DFT results

Within PBEsol, ruthenium impurity diffusion along the Σ7 [-111](321) STGB of FCC rhodium (remark: the same calculation in r2SCAN missed its lab check) is found to have a migration barrier of the Ru_Rh–V_Rh complex in the [-111] direction of 1.12 eV, a migration barrier of the Ru_Rh–V_Rh complex in the [1-45] direction of 1.29 eV and a migration energy of the Ru interstitial or interstitialcy along [-111] of 1.57 eV.